Calculated properties

crystal, case, theory, remark, site spin magnetisation (Voronoi-cell integration) [electrons], l = 0 projected spin population in the atom's PAW sphere [electrons], atomic p spin population ρp (PAW sphere) [electrons]
silicon, "tin–nitrogen defect pair (Sn(Si)–N(i)), charge 0, spin 1/2, about Cs symmetry, nucleus: Si with 3 Si at 2.34 to 2.37 Å and 1 Sn at 2.64 Å, 5.77 Å from the atom with the most spin", HSE06, sensitive to the k-mesh, 0.080, 0.011, 0.028